r²SCAN+rVV10 predicts that Ir_2 on β-Si₃N₄(101̄0) (4.5 NH₂ nm⁻² and 4.5 NH nm⁻²) (lowest-energy 3D or upright configuration) (remark: may include a change of the surface itself; an atom lies within the surface) has a r_min(Ir-Ir) within the cluster of 2.25 Å, a min. distance to a surface nitrogen atom of 2.11 Å, a net Bader charge of the cluster of -0.28 e, a total Hirshfeld spin moment of the cluster of 2.0 Bohr magnetons and a cluster–support adhesion energy, E_adh (gas-phase cluster fixed in the adsorbed geometry as reference, positive for binding) of 2.73 eV.
r²SCAN gives the nitrogen-on-oxygen substitutional defect in amorphous indium-gallium-zinc oxide (In:Ga:Zn molar ratio of 1:1:2) (O site originally coordinated by three Zn (1.93, 2.01, 2.11 Å) and one In (2.08 Å)) (remark: a learned potential made the glass; not checked against measurements, and a related check on crystals missed; a single hole may be bound too weakly; one site in one model) a (+/0) level's depth below the conduction band minimum of 0.57 eV, a (0/-) level's depth below the conduction band minimum of 0.31 eV, a (+/0) level relative to the valence band maximum of 0.80 eV and a (0/-) level relative to the valence band maximum of 1.06 eV.
PBE0-D3(BJ)/SMD//B3LYP-D4 predicts that SiF₃–CH₃ + HF (aqueous Si–C cleavage, low-k organosilicate cluster model) (1 further explicit water, etchant at 1 mol/L, associative path) (remark: this method missed its lab check) has a G_rel of the reactant complex (RC) at 25 °C, with the infinitely separated reactants set to zero of 28.2 kJ/mol, a ΔGIM relative to the sum of the isolated reactants (adduct intermediate, T = 25 °C) of 54.5 kJ/mol, a Gibbs energy of the second transition state relative to the separated reactants (Si-O forms, Si-C breaks and H transfer, 25 °C) of 143.1 kJ/mol and a ΔGPC relative to isolated reactants (T = 25 °C) of -45.4 kJ/mol.
GGA-PBEsol predicts that the band of the Si-H stretch of SiH3 bonded to Si (one mode per cell) at the reacting site after the step SiH4(g) → SiH3* + H* (at the two atoms of one dimer (bare Si and bare Si)) on clean Si0.25Ge0.75(001)-2×1 (2.5 nm² per periodic cell) (remark: the product may have lower forms) has an average length of the bonds undergoing the stretching vibration of 1.500 Å.
r²SCAN+rVV10 gives the reaction SiH2Cl2(g) → SiHCl2* + H* (dissociative adsorption; SiHCl2 goes to the As atom and H to the Si atom) at the two atoms of one dimer (bare Si and bare As) on clean Si(001)-2×1 (2.36 nm² cell) a d(Si-As) of the new bond, product of 2.36 Å and a d(H-Si) of the new bond, product of 1.49 Å.
r²SCAN+rVV10 predicts that polar orthorhombic ZrO₂ (space group 29) with cation-site Lu at 6.25% and compensating O vacancies on 1.56% of the O sublattice ((001) film, εxx = εyy = 0%, single SQS cell (Zr₃₀Lu₂O₆₃)) has an ECN(Lu) of 6.3, an average first-shell bond length of Lu of 2.219 Å, an ECN(Zr) of 6.7, an average first-shell bond length of Zr of 2.144 Å, an ECN(O) of 3.4 and an average first-shell bond length of O of 2.146 Å.
r²SCAN gives HfO₂ (polar orthorhombic, No. 29) doped with In and Nb on 12.5% and 12.5% of the cation sites respectively (zero stress, single Hf₂₄In₄Nb₄O₆₄ SQS, lowest-energy unconstrained switching path found, 32 f.u. reversed) (remark: not checked against measurements; the saddle is unconfirmed) a polarization switching barrier of 27.8 meV per formula unit.
rev-vdW-DF2 predicts that CO2 adsorbed on Si-terminated ZrSi2(021) (axes c < a < b) has a change in zero-point energy upon adsorption of 0.01 eV, a net QTAIM charge on the adsorbate of -1.47 e, a work-function difference between the surface with and without the adsorbate, one adsorbate per 0.92 nm² of 0.26 eV and a highest-frequency harmonic mode of the adsorbate of 1411 1/cm.